Calculated properties

With r2SCAN+rVV10, we obtain for tetragonal Zr₂Ni₂Ag(101) (P4/mbm, no. 127) (8.9 Å film) a work function φ of 3.58 eV. Calculations on the (101) surface of WNi4 (I4/m) (6.0 Å film) with HSE yield a calculated E_gap of 0.00 eV. With GGA-PBEsol, we obtain for a gold substitutional on copper in tetragonal Ti₃Ru₂Cu (P4/mmm, no. 123) (1 in 4) a DOS within ~0.4 eV of E_F of 0.667 states/eV per atom. Calculations on O substituting for N (next to 3 Hf and 3 Sc) in Sc4Hf3TaN8 (R-3m) (1 in 16) with MACE-MPA-0 (machine-learned potential) yield an energy of substitution of -1.68 eV.